DFT results

transition-state theory on optB88-vdW//r²SCAN+rVV10 predicts that HfCl4 adsorbed on a full inhibitor layer of 3-hexyne (bound by hexyne + H* → C6H11*; 3.1 per nm²), less one molecule per cell, on TiN(111) surface with a full O monolayer at bulk-continuation N sites, one in three O present as O-H (surface cell area 1.62 nm²) (remark: not checked against measurements; with estimated vibrations) has a molecular desorption activation energy from the local Arrhenius slope at 250 °C of 0.58 eV, a log10(k_des/s⁻¹) for molecular desorption at 150 °C of 9.5, a log10(k_des/s⁻¹) for molecular desorption at 250 °C of 10.9 and a log10(k_des/s⁻¹) for molecular desorption at 350 °C of 11.8.
transition-state theory on ωB97M-V//r²SCAN+rVV10 predicts that HfCl4 adsorbed on a full inhibitor layer of (dimethylamino)trimethylsilane (bound by SiMe3(NMe2) + H* → SiC3H9* + C2H7N; 3.1 per nm²), less one molecule per cell, on m-HfO2(-111) with surface hydroxyls present as bridging OH (2.3 nm⁻²) and terminal OH (2.3 nm⁻²) (surface cell area 1.31 nm²) (remark: not checked against measurements; the reference layer relaxed to a lower form; with estimated vibrations) has a molecular desorption activation energy from the local Arrhenius slope at 250 °C of 2.68 eV, a log10(k_des/s⁻¹) for molecular desorption at 150 °C of -13.0, a log10(k_des/s⁻¹) for molecular desorption at 250 °C of -6.9 and a log10(k_des/s⁻¹) for molecular desorption at 350 °C of -2.7.
transition-state theory on HSE06-D3(BJ)//r²SCAN+rVV10 predicts that MoCl5 adsorbed on a full inhibitor layer of phenol (bound by phenol + OH* → C6H5O* + H2O; 4.1 per nm²), less one molecule per cell, on amorphous SiO2 with 4.1×10¹⁴ OH/cm² (surface cell area 1.45 nm²) (remark: not checked against measurements; one patch of a glass that a learned potential made; the slab has a lower form; with estimated vibrations) has a molecular desorption activation energy from the local Arrhenius slope at 400 °C of 0.66 eV, a log10(k_des/s⁻¹) for molecular desorption at 250 °C of 10.1, a log10(k_des/s⁻¹) for molecular desorption at 400 °C of 11.6 and a log10(k_des/s⁻¹) for molecular desorption at 550 °C of 12.5.
transition-state theory on optB88-vdW//r²SCAN+rVV10 predicts that MoCl5 adsorbed on a full inhibitor layer of phenylphosphonic acid (bound by PhPO3H2 → PC6H6O3* + ½ H2; 2.0 per nm²) on bare tungsten(110) (surface cell area 1.48 nm²) (remark: not checked against measurements; the adsorbed precursor is ionized, so this holds only at about one per cell; with estimated vibrations) has a molecular desorption activation energy from the local Arrhenius slope at 400 °C of 2.35 eV, a log10(k_des/s⁻¹) for molecular desorption at 250 °C of -5.8, a log10(k_des/s⁻¹) for molecular desorption at 400 °C of -0.7 and a log10(k_des/s⁻¹) for molecular desorption at 550 °C of 2.5.